Simulation summary

compound	system	functional	remark	Ru–H bond length [Å]	shortest Ru–Ru bond length [Å]	maximum Ru–Ru bond length [Å]	length of the Ru-C bond to the adsorbed species [Å]
bare Ru(0001) slab	surface Ru atom (bonded to H and 9 Ru, and to C of the adsorbate; level with the adsorbate-free surface's top heavy atom; one of 2 alike) beside intact adsorbed NiCp2, adsorbate coverage of 0.99 per nm²	r2SCAN+rVV10	partly dissociated, with a bond stretched by over 18%	1.92	2.58	2.76	2.28